Simulation summary

PBEsol run on Ti3WRu2 (space group P4/mmm), (110) surface, 6.5 Å film finished: density of states within about 0.2 eV of the Fermi level = 1.244 states/eV per atom
HSE06 run on (010)-oriented Ni3Cu2Ga surface (space group Cmmm, no. 65), 10.9 Å slab finished: density of states within about 0.2 eV of the Fermi level = 0.265 states/eV per atom
PBEsol run on (010)-oriented TaFeGe surface (space group Pnma, no. 62), 7.6 Å slab finished: density of states within about 0.2 eV of the Fermi level = 0.792 states/eV per atom, spin polarisation near the Fermi level = -4.10 %, largest spin moment on one atom = 2.060 μB
MGGAC run on SrMgGe3 (space group Cmcm), (001) surface, 8.1 Å film finished: density of states within about 0.2 eV of the Fermi level = 0.388 states/eV per atom
r2SCAN run on (10-11)-oriented diindium selenide surface (space group P-3m1, no. 164), 8.9 Å slab finished: density of states within about 0.2 eV of the Fermi level = 0.350 states/eV per atom
PBEsol run on (001)-oriented Hf4S surface (space group P2/c, no. 13), 8.6 Å slab finished: density of states within about 0.2 eV of the Fermi level = 1.242 states/eV per atom
LDA run on (110)-oriented ZrRhCuIn surface (space group F-43m, no. 216), 11.3 Å slab finished: density of states within about 0.2 eV of the Fermi level = 0.689 states/eV per atom
r2SCAN run on (11-20)-oriented CaIn2 surface (space group P6_3/mmc, no. 194), 4.9 Å slab finished: density of states within about 0.2 eV of the Fermi level = 0.637 states/eV per atom
MS1 run on (101)-oriented FePt2 surface (space group I4/mmm, no. 139), 13.2 Å slab finished: density of states within about 0.2 eV of the Fermi level = 0.635 states/eV per atom, spin polarisation near the Fermi level = -26.36 %, largest spin moment on one atom = 3.323 μB
HSE12s run on (11-20)-oriented Co2Pd2Ni surface (space group R3m, no. 160), 6.5 Å slab (remark: doubtful: the run may have ended in a false, metastable or unconverged electronic or spin state) finished: density of states within about 0.2 eV of the Fermi level = 0.219 states/eV per atom, spin polarisation near the Fermi level = 7.64 %, largest spin moment on one atom = 2.410 μB
PBEsol run on (010)-oriented ZrTi4Ir surface (space group C2/m, no. 12), 4.5 Å slab finished: density of states within about 0.2 eV of the Fermi level = 1.571 states/eV per atom
WC run on TiRu2Si, (110) film, about 15 Å thick finished: density of states within about 0.2 eV of the Fermi level = 0.305 states/eV per atom
HSE06 run on (110)-oriented Rh8Al surface (space group I4/mmm, no. 139), 17.0 Å slab finished: density of states within about 0.2 eV of the Fermi level = 0.968 states/eV per atom
HSE06 run on (100)-oriented TaNi2Al5 surface (space group I4/mmm, no. 139), 9.8 Å slab finished: density of states within about 0.2 eV of the Fermi level = 0.246 states/eV per atom
LDA run on (110)-oriented Ba5AgZn4 surface (space group P4/mmm, no. 123), 5.7 Å slab finished: density of states within about 0.2 eV of the Fermi level = 0.842 states/eV per atom
PBEsol run on Pt2AuSn4, (0001) slab, approximately 9 Å thick, indexed in the ordered unit cell, with Al on the outermost Sn sites (remark: doubtful) finished: density of states within about 0.2 eV of the Fermi level = 0.547 states/eV per atom
vdW-DF-cx run on YNi2SiP (space group I4mm) finished: density of states within about 0.2 eV of the Fermi level = 0.429 states/eV per atom, shear modulus (Hill average) = 87.15 GPa, Young's modulus (Hill average) = 220.4 GPa, elastic constant C11 = 265.6 GPa, elastic constant C12 = 76.72 GPa, elastic constant C13 = 114.6 GPa
HSE06 run on (11-20)-oriented Ti4InSbN2 surface (space group P-6m2, no. 187), 6.3 Å slab finished: density of states within about 0.2 eV of the Fermi level = 0.393 states/eV per atom
r²SCAN+SOC run on TaReSi (space group P-62m), (10-10) surface, 11.8 Å film finished: density of states within about 0.2 eV of the Fermi level = 0.344 states/eV per atom
BLYP run on Ca2Pt2Cd, (010) slab, ~9 Å thick, outermost Pt replaced by Pd finished: density of states within about 0.2 eV of the Fermi level = 0.390 states/eV per atom
PBEsol run on (10-10)-oriented Y3Sb2S surface (space group P-3m1, no. 164), 14.4 Å slab (remark: doubtful) finished: density of states within about 0.2 eV of the Fermi level = 0.454 states/eV per atom
SOGGA run on HfRh6Al5 (space group Cmmm), (010) surface, 18.9 Å film finished: density of states within about 0.2 eV of the Fermi level = 0.448 states/eV per atom
HSE06+D3(BJ) run on Ag2RhBr6 (space group P-31m, no. 162), atomically thin sheet, 1L nanosheet finished: density of states within about 0.2 eV of the Fermi level = 1.082 states/eV per atom
PBEsol run on MoCu (space group P4/mmm), (110) surface, 7.2 Å film finished: density of states within about 0.2 eV of the Fermi level = 0.861 states/eV per atom